First-principles data

Calculations on a neutral Co vacancy (site 4 of 7) in Ir5Co7 in Pmm2 (48-atom cell) with r2SCAN yield a density of states within about 0.4 eV of the Fermi energy of 0.886 states/eV per atom, a spin polarization ratio near the Fermi energy of -35.77 %, a net spin magnetization integrated over the cell of 60.27 Bohr magnetons and a maximum local spin moment of 2.127 Bohr magnetons. Calculations on BaPtZn in P63/mmc with PET-MAD-S 1.6 (machine-learned potential) yield an elastic tensor component C44 of 20.39 GPa and a Hill-averaged Poisson ratio of 0.332. Calculations on Mg2Cd3STe4(100) in Imm2 (6.7 Å thick film) with HSE06 yield a CBM depth below vacuum of 3.32 eV. With HSEsol, we obtain for MnCuGa(11-20) in P-6m2 (10.2 Å thick film) (remark: doubtful) a workfunction of 4.60 eV.